First-principles data

Formula & Symmetry & Case & Functional & D(E) averaged from about 0.4 eV below to about 0.4 eV above E$_{F}$ [states/eV per atom] \\
\hline
Ca2Ni3AgSb4 & P-4m2 & neutral Sb vacancy (site 2 of 3), 30-atom cell & PBEsol & 0.525 \\
V$_{2}$Ti$_{3}$CN$_{4}$ & I4mm & neutral N vacancy (site 2 of 4), 50-atom host supercell & HSE06 & 0.325 \\